Calculated properties

amorphous SiO$_{2}$ with 4.1 OH per 100 Å² of surface, reaction O-H* + Ru(tmm)(CO)3 → O-Ru(CO)3(tmm·H)* (Ru(tmm)(CO)3 = tricarbonyl(trimethylenemethane)ruthenium) at a full inhibitor layer of tris(dimethylamino)(methyl)silane (bound by SiMe(NMe2)3 + H* → SiC5H15N2* + C2H7N; 1.4 per nm²), 1.45 nm² cell, gas at 10 Pa by transition-state theory on ωB97M-V//r2SCAN+rVV10 (remark: not checked against measurements; from a constrained structure, not a true saddle; one patch of a glass that a learned potential made; the slab has a lower form; with estimated vibrations) -> Arrhenius activation energy E$_{a}$ with the adsorbed state as initial state, T = 250 °C 1.53 eV, lg(k/s⁻¹) for the reaction starting from the adsorbed state, 250 °C -2.8, common logarithm of the rate coefficient for the reverse process (per second) at 250 °C 0.6, log₁₀ of the forward reaction rate per surface site (s⁻¹) at 250 °C, back reaction ignored -10.6
amorphous Al2O3 with 7.2 OH per nm², reaction [C2H5O]* + MoCl5 → Cl* + [C2H5O]MoCl4 at a full inhibitor layer of ethanol (bound by EtOH + OH* → C2H5O* + H2O; 5.4 per nm²), 1.11 nm² cell, gas at 10 Pa by transition-state theory on r2SCAN+rVV10 (remark: not checked against measurements; from a constrained structure, not a true saddle; one patch of a glass that a learned potential made; the slab has a lower form; with estimated vibrations) -> Arrhenius activation energy E$_{a}$ with the adsorbed state as initial state, T = 400 °C 0.50 eV, lg(A/s⁻¹) for the forward reaction of the adsorbed reactant, T = 400 °C 13.2, lg(k/s⁻¹) for the reaction starting from the adsorbed state, 400 °C 9.5, log10 of the reactive uptake coefficient at 400 °C -3.0
Cu (111), bare, reaction HfCp(NMe2)3 → C11H22HfN3* + H* (by C-H scission; HfCp(NMe2)3 = (cyclopentadienyl)tris(dimethylamido)hafnium) at a full inhibitor layer of pyrrole (bound by pyrrole → C4H4N* + ½ H2; 4.0 per nm²), 1.48 nm² cell, gas at 10 Pa by transition-state theory on r2SCAN+rVV10 (remark: not checked against measurements; an unconfirmed saddle; the inhibitors move aside, over an unknown barrier; with estimated vibrations) -> Arrhenius activation energy E$_{a}$ with the adsorbed state as initial state, T = 250 °C 0.86 eV, lg(A/s⁻¹) for the forward reaction of the adsorbed reactant, T = 250 °C 12.7, lg(k/s⁻¹) for the reaction starting from the adsorbed state, 250 °C 4.4, log10 of the reactive uptake coefficient at 250 °C -6.9
amorphous TiO$_{2}$ with 4.1 OH per 100 Å² of surface, reaction O-H* + Ru(acac)3 → O-Ru(acac)2* + Hacac (Ru(acac)3 = tris(acetylacetonato)ruthenium), 1.46 nm² cell, gas at 10 Pa by transition-state theory on optB88-vdW//r2SCAN+rVV10 (remark: r2SCAN+rVV10 missed its lab check on sticking probabilities; a lower, reacted state exists; one patch of a glass that a learned potential made; the saddle covers only part of the step) -> Arrhenius activation energy E$_{a}$ with the adsorbed state as initial state, T = 250 °C 1.20 eV, lg(k/s⁻¹) for the reaction starting from the adsorbed state, 250 °C 0.7, common logarithm of the rate coefficient for the reverse process (per second) at 250 °C 3.0, log10 of the reactive uptake coefficient at 250 °C -4.5
Ru (0001), bare, reaction C4H9S* + NH3 → BuSH + NH2* at a full inhibitor layer of butanethiol (bound by BuSH → C4H9S* + ½ H2; 5.7 per nm²), 1.57 nm² cell, gas at 10 Pa by transition-state theory on rev-vdW-DF2//r2SCAN+rVV10 (remark: r2SCAN+rVV10 missed its lab check on layers' densities and losses; a higher saddle may lie on the way; includes a rearrangement of the surface) -> Arrhenius activation energy E$_{a}$ with the adsorbed state as initial state, T = 250 °C 1.14 eV, lg(k/s⁻¹) for the reaction starting from the adsorbed state, 250 °C 2.0
Cu$_{2}$O(100) slab with 5.6 bridge-bonded OH per nm² (native Cu oxide model), reaction O-H* + HfCl4 → O-HfCl3* + HCl at a full inhibitor layer of bis(dimethylamino)dimethylsilane (bound by SiMe2(NMe2)2 + H* → SiC4H12N* + C2H7N; 1.4 per nm²), 1.43 nm² cell, gas at 10 Pa by transition-state theory on r2SCAN+rVV10 (remark: not checked against measurements; with estimated vibrations) -> Arrhenius activation energy E$_{a}$ with the adsorbed state as initial state, T = 250 °C 1.15 eV, lg(A/s⁻¹) for the forward reaction of the adsorbed reactant, T = 250 °C 13.1, lg(k/s⁻¹) for the reaction starting from the adsorbed state, 250 °C 2.0, common logarithm of the rate coefficient for the reverse process (per second) at 250 °C 10.5, log10 of the reactive uptake coefficient at 250 °C 0.0
GaN(0001) fully covered by OH and H$_{2}$O in a 3:1 ratio, one per top Ga site, reaction OH* + BuSH → SBu* + H2O (BuSH = butanethiol), 1.05 nm² cell, gas at 10 Pa by transition-state theory on HSE06-D3(BJ)//r2SCAN+rVV10 (remark: r2SCAN+rVV10 missed its lab check on sticking probabilities; a lower path may exist; other bonds change too; the polar slab has an unscreened field; the slab has a lower form) -> Arrhenius activation energy E$_{a}$ with the adsorbed state as initial state, T = 250 °C 1.04 eV, lg(k/s⁻¹) for the reaction starting from the adsorbed state, 250 °C 0.5, common logarithm of the rate coefficient for the reverse process (per second) at 250 °C 1.1, log10 of the reactive uptake coefficient at 250 °C -11.4
W (110), bare, reaction Ru(EtCp)2 → C14H17Ru* + H* (by C-H scission; Ru(EtCp)2 = bis(ethylcyclopentadienyl)ruthenium) at a full inhibitor layer of ethanol (bound by EtOH → C2H5O* + ½ H2; 6.7 per nm²), 1.48 nm² cell, gas at 10 Pa by transition-state theory on rev-vdW-DF2//r2SCAN+rVV10 (remark: not checked against measurements; an unconfirmed saddle; with estimated vibrations) -> Arrhenius activation energy E$_{a}$ with the adsorbed state as initial state, T = 250 °C 1.98 eV, lg(k/s⁻¹) for the reaction starting from the adsorbed state, 250 °C -6.4, common logarithm of the rate coefficient for the reverse process (per second) at 250 °C 10.2, log10 of the reactive uptake coefficient at 250 °C -20.2
bare Mo(110), reaction InCp → C5H4In* + H* (by C-H scission; InCp = (cyclopentadienyl)indium), 1.12 nm² cell, gas at 10 Pa by transition-state theory on r2SCAN+rVV10 (remark: this method missed its lab check on sticking probabilities; a higher saddle may lie on the way; the adsorbed molecule has a nearly broken bond; with estimated vibrations) -> Arrhenius activation energy E$_{a}$ with the adsorbed state as initial state, T = 250 °C 0.22 eV, lg(A/s⁻¹) for the forward reaction of the adsorbed reactant, T = 250 °C 13.1, lg(k/s⁻¹) for the reaction starting from the adsorbed state, 250 °C 11.0
amorphous Si3N4 with 4.3 NH2 and 4.3 NH per nm², reaction N-H* + MoO2Cl2 → N-MoO2Cl* + HCl at a full inhibitor layer of CF3C2H4SH (bound by CF3C2H4SH + NH2* → C3H4SF3* + NH3; 3.4 per nm²), less one molecule per cell,, 1.16 nm² cell, gas at 10 Pa by transition-state theory on HSE06-D3(BJ)//r2SCAN+rVV10 (remark: not checked against measurements; a lower path may exist; its edge-sharing tetrahedra may be unusually reactive; one patch of a glass that a learned potential made; the reference layer relaxed to a lower form; the slab has a lower form; with estimated vibrations) -> Arrhenius activation energy E$_{a}$ with the adsorbed state as initial state, T = 400 °C 0.92 eV, lg(k/s⁻¹) for the reaction starting from the adsorbed state, 400 °C 6.4, common logarithm of the rate coefficient for the reverse process (per second) at 400 °C 11.4, log10 of the reactive uptake coefficient at 400 °C -5.0
Si(100)-(2×1) surface with one NH$_{2}$ and one H per dimer and all NH$_{2}$ groups aligned on one side of the row, reaction NH2* + BuSH → SBu* + NH3 (BuSH = butanethiol), 1.18 nm² cell, gas at 10 Pa by transition-state theory on r2SCAN+rVV10 (remark: this method missed its lab check on sticking probabilities) -> Arrhenius activation energy E$_{a}$ with the adsorbed state as initial state, T = 250 °C 0.56 eV, lg(A/s⁻¹) for the forward reaction of the adsorbed reactant, T = 250 °C 10.2, lg(k/s⁻¹) for the reaction starting from the adsorbed state, 250 °C 4.8, common logarithm of the rate coefficient for the reverse process (per second) at 250 °C 4.2, log10 of the reactive uptake coefficient at 250 °C -7.7
a-MoO$_{3}$ with 4.1 OH/nm² (Mo native oxide model), reaction O-H* + MoO2Br2 → O-MoO2Br* + HBr, 1.46 nm² cell, gas at 10 Pa by transition-state theory on rev-vdW-DF2//r2SCAN+rVV10 (remark: this method missed its lab check on sticking probabilities; an upper limit; from a constrained structure, not a true saddle; one patch of a glass that a learned potential made; with estimated vibrations) -> Arrhenius activation energy E$_{a}$ with the adsorbed state as initial state, T = 250 °C 0.94 eV, lg(k/s⁻¹) for the reaction starting from the adsorbed state, 250 °C 3.7, log10 of the reactive uptake coefficient at 250 °C -7.4
HfO$_{2}$ (amorphous, bare surface), reaction SiMe3(NMe2) → SiMe3* + NMe2* (SiMe3(NMe2) = (dimethylamino)trimethylsilane), 1.19 nm² cell, gas at 10 Pa by transition-state theory on ωB97M-V//r2SCAN+rVV10 (remark: r2SCAN+rVV10 missed its lab check on sticking probabilities; a lower path may exist; one patch of a glass that a learned potential made) -> Arrhenius activation energy E$_{a}$ with the adsorbed state as initial state, T = 250 °C 0.72 eV, lg(k/s⁻¹) for the reaction starting from the adsorbed state, 250 °C 4.2, common logarithm of the rate coefficient for the reverse process (per second) at 250 °C -5.2, log10 of the reactive uptake coefficient at 250 °C 0.0
clean TiN(100), reaction [C4H10O3P]* + Ru(chd)(CO)3 → [C4H10O3P]Ru(chd)(CO)2* + CO (Ru(chd)(CO)3 = tricarbonyl(1,3-cyclohexadiene)ruthenium) at a full inhibitor layer of butylphosphonic acid (bound by BuPO3H2 → PC4H10O3* + ½ H2; 5.6 per nm²), 1.78 nm² cell, gas at 10 Pa by transition-state theory on r2SCAN+rVV10 (remark: not checked against measurements; from a constrained structure, not a true saddle; its electronic state is in doubt; with estimated vibrations) -> Arrhenius activation energy E$_{a}$ with the adsorbed state as initial state, T = 250 °C 7.98 eV, lg(A/s⁻¹) for the forward reaction of the adsorbed reactant, T = 250 °C 11.3, lg(k/s⁻¹) for the reaction starting from the adsorbed state, 250 °C -65.6
bare C54-phase TiSi$_{2}$(001), reaction Ru(tmm)(CO)3 → Ru(CO)3* + tmm* (Ru(tmm)(CO)3 = tricarbonyl(trimethylenemethane)ruthenium), 1.57 nm² cell, gas at 10 Pa by transition-state theory on optB88-vdW//r2SCAN+rVV10 (remark: r2SCAN+rVV10 missed its lab check on sticking probabilities; from a constrained structure, not a true saddle; the slab has a lower form; with estimated vibrations) -> Arrhenius activation energy E$_{a}$ with the adsorbed state as initial state, T = 250 °C 0.31 eV, lg(k/s⁻¹) for the reaction starting from the adsorbed state, 250 °C 11.7, common logarithm of the rate coefficient for the reverse process (per second) at 250 °C -1.4, log10 of the reactive uptake coefficient at 250 °C 0.0
Ge(100)-(2×1), with one H on each dimer atom, reaction Ge-H* + Ge2H6 → Ge-GeH2(GeH3)* + H2, 1.28 nm² cell, gas at 10 Pa by transition-state theory on r2SCAN+rVV10 (remark: this method missed its lab check on sticking probabilities; a lower path may exist) -> Arrhenius activation energy E$_{a}$ with the adsorbed state as initial state, T = 250 °C 1.73 eV, lg(A/s⁻¹) for the forward reaction of the adsorbed reactant, T = 250 °C 12.3, lg(k/s⁻¹) for the reaction starting from the adsorbed state, 250 °C -4.4, common logarithm of the rate coefficient for the reverse process (per second) at 250 °C -10.4, log10 of the reactive uptake coefficient at 250 °C -17.5